We ran transition-state theory with Eckart tunneling on PW6B95-D3(BJ)//ωB97X-D3(BJ) on the gas-phase protolysis WH2Cp2 + HCOOH → WH2(HCOO)Cp + CpH (remark: the same calculation in ωB97M-V missed its lab check on rates) and found that its log₁₀ of the rate coefficient in cm³ molecule⁻¹ s⁻¹ at 100 °C in the high-pressure limit is -32.8, its log₁₀ of the rate coefficient in cm³ molecule⁻¹ s⁻¹ at 200 °C in the high-pressure limit is -28.9, its log₁₀ of the rate coefficient in cm³ molecule⁻¹ s⁻¹ at 300 °C in the high-pressure limit is -26.4 and its log₁₀ of the rate coefficient in cm³ molecule⁻¹ s⁻¹ at 400 °C in the high-pressure limit is -24.5.